First-principles data

Within ωB97X-D3(BJ), the gas-phase ligand exchange RuCl4 + AlI3 → RuCl3I + AlClI2 (remark: a ground state's spin is unsure) is found to have a first reactant's reacting Ru–Cl bond length of 2.16 angstrom, a first-reactant Mayer bond order for the Ru–Cl bond that undergoes reaction of 1.10 and a Hirshfeld partial charge on the Ru atom of the first reactant of 0.51 e.
Within ωB97X-D3(BJ), the gas-phase reaction RuOClF3 + HCl → RuOCl2F2 + HF is found to have a length of the newly formed Ru–Cl bond in the first product of 2.21 angstrom, a MBO(Ru–Cl) for the new bond in the first product of 1.05, a q_Ru (Hirshfeld, product 1) of 0.84 e, a H-F distance (new bond, second product) of 0.93 angstrom and a Mayer bond order between the newly bonded H and F atoms in the second product of 0.97.